crystal; space group; method; density [g/cm³]; mean distance to the nearest neighbour [Å]; lattice constant a [Å]; lattice constant c [Å]; mean distance from the Sb site to its 3 nearest neighbours [Å]; experiment
PtSb2; P-3m1; DFT-r2SCAN; 10.14; 2.689; 3.976; 5.246; 2.689; PtSb2 (Pa-3): density = 10.964 g/cm³ (300 K)